DFT results

Within r²SCAN+SOC, a neutral Sc vacancy in Sc3Zr3FeBi2 (P-62m) (27-atom cell) is found to have a density of states within about 0.4 eV of the Fermi energy of 0.942 states/eV per atom.

Cd$_4$ZnSeTe$_4$(010) (No. 8) (d$_{slab}$ = 6.7 Å) was studied in r²SCAN, where its electron affinity (EA) equals 3.6 eV.

Within HSE06, In$_2$CuAu$_3$Sn$_3$(11$\bar{2}$0) (No. 156) (d$_{slab}$ = 4.6 Å) (remark: doubtful: it includes the strain energy of another functional's geometry) is found to have a surface energy of 0.6 J/m².

Within LDA, the point defect V$_{P}$ (q = 0) (3-fold site) in Al$_3$BN$_2$P$_2$ (No. 156) (32-site supercell, all Δμ = 0 relative to the elemental phases) (remark: doubtful: it includes the strain energy of another functional's geometry) is found to have an E$_{form}$ of 4.2 eV.

Ba2MgSeO6 (Fm-3m) was studied in LDA, where its birefringence (n$_e$ − n$_o$) equals 0.000.

The point defect Ni$_{Si}$ (q = 0) (next to 3 Ni, 1 Ru and 6 Si) in RuPtNi$_2$Si$_8$ (No. 2) (36-atom simulation cell) was studied in r²SCAN, where its density of states within about 0.4 eV of the Fermi energy equals 0.276 states/eV per atom.

Within r²SCAN, Ni$_3$P(001) (No. 63) (d$_{slab}$ = 13.1 Å) is found to have a density of states within about 0.2 eV of the Fermi energy of 0.575 states/eV per atom.

Within LDA, the point defect Ni$_{Ga}$ (q = 0) (4-fold site) in La$_2$Ni$_4$InGa$_3$ (No. 115) (30-site supercell, all Δμ = 0 relative to the elemental phases) (remark: doubtful: it includes the strain energy of another functional's geometry) is found to have an E$_{form}$ of 1.4 eV.

Within PBEsol+DMFT, MnRh$_6$SiAs$_3$ (No. 187) is found to have a max. long-lived d moment (PM state) of 3.984 Bohr magnetons and a largest equal-time local magnetic moment of any d shell of 4.055 Bohr magnetons.

S substituting for Se (site 1 of 8) in Ta2WMoSe8 (P3m1) (1 in 24) was studied in r²SCAN+SOC (remark: doubtful: it includes the strain energy of another functional's geometry), where its energy of substitution equals -0.5 eV.

A (010) slab of pucherite (BiVO$_4$) (d$_{slab}$ = 17.8 Å) was studied in GGA-PBEsol, where its electron affinity (EA) equals 4.9 eV.

Within r²SCAN, Pr$_2$O$_2$S (No. 164) (remark: doubtful: the gap is so narrow that the bands may be crossed or inverted) is found to have a calculated band gap of 0.1 eV.

Within SevenNet-l3i5 (machine-learned potential), the point defect Ni$_{Ge}$ (q = 0) in Sr$_2$NiGe (No. 160) (28-site supercell, all Δμ = 0 relative to the elemental phases) is found to have an E$_{form}$ of 1.7 eV.

Within r²SCAN, A15 W$_3$Si (No. 223) is found to have a unit-cell edge length a of 4.914 angstrom. As measured, it has a = 4.91 Å (A15).

Within SCAN+rVV10, the point defect V$_{Zr}$ (q = 0) in HfZr$_4$TiSi$_4$ (No. 83) (30-atom simulation cell) is found to have a density of states within about 0.4 eV of the Fermi energy of 0.738 states/eV per atom.

The point defect As$_{Co}$ in B2 CoFe (No. 221) (sublattice concentration 1/16) was studied in PET-OMat-S (machine-learned potential), where its energy of substitution equals 0.6 eV.

Within r²SCAN, the point defect V$_{As}$ (q = 0) (site 2 of 2) in YScAs$_2$O$_8$ (No. 119) (36-atom simulation cell) is found to have a total spin moment m$_s$ of the cell of 1 Bohr magnetons and a maximum local spin moment of 0.230 Bohr magnetons.

Within MACE-MPA-0 (machine-learned potential), Sc$_2$CrC$_2$ (No. 12) is found to have a bulk elastic modulus of 121 GPa.

AcOBr(100) (No. 129) (d$_{slab}$ = 4.3 Å) was studied in MACE-MPA-0 (machine-learned potential), where its surface energy equals 0.4 J/m².

Ca substituting for Pt in PtCu3 (Pm-3m) (1 in 8) was studied in HSE06 (remark: doubtful: it includes the strain energy of another functional's geometry), where its energy of substitution equals 1.4 eV.

Within SOGGA, the point defect O$_{i}$ (q = 0) in Co$_2$HfCSi (No. 63) (30-atom simulation cell) is found to have a density of states within about 0.4 eV of the Fermi energy of 0.686 states/eV per atom.

Within r²SCAN, Ag$_3$SeF$_2$(010) (No. 71) (d$_{slab}$ = 10.3 Å) is found to have a density of states within about 0.2 eV of the Fermi energy of 0.243 states/eV per atom.

Na substituting for Hf in Hf2ZrIr9 (P4/mmm) (1 in 4) was studied in vdW-DF-C09, where its density of states within about 0.4 eV of the Fermi energy equals 0.846 states/eV per atom.

The point defect Pb$_{In}$ (3-fold site) in In$_2$S (No. 166) (sublattice concentration 1/16) was studied in PET-OMAD-S (machine-learned potential), where its energy of substitution equals 0.2 eV.